Li₅S₂Br in P3m1 was studied in DFT-LDA, where its depth of absorption at 30.4 nm by TDDFT equals 386.9 nm, its depth of absorption at 58.4 nm by TDDFT equals 26.5 nm, its reflectance at 30.4 nm by TDDFT equals 0.10 %, its reflectance at 58.4 nm by TDDFT equals 3.9 % and its depth of absorption at 30.4 nm over that at 58.4 nm equals 14.6.
BaGa2Te4 in Cccm was studied in r²SCAN+rVV10, where its formation energy equals -0.93 eV/atom.
K₂CoInH₆ in Fm3̄m was studied in r2SCAN meta-GGA, where its net magnetic moment equals 0.00 μB/atom.
Within r²SCAN+rVV10, Li₂Ti₃Bi₄ in P6₃/mcm is found to have a calculated band gap of 0.00 eV.